| Formula | Case | Theory | Remark | Forward barrier E_a,fwd, referenced to the adsorbed reactant [eV] | TS energy vs. gas-phase reactant [eV] | Transition-state energy relative to that on the clean surface, both referenced to the gas phase [eV] |
|---|---|---|---|---|---|---|
| the reaction Ru(chd)(CO)3* → Ru(chd)(CO)2* + CO* on Ru(0001) precovered with 7.5 H per nm² | 1.59 nm² cell, chd: 1,3-cyclohexadiene | r2SCAN+rVV10//rev-vdW-DF2 | the same calculation in rev-vdW-DF2 missed its lab check on clean surfaces' barriers | 0.14 | -4.01 | 0.16 |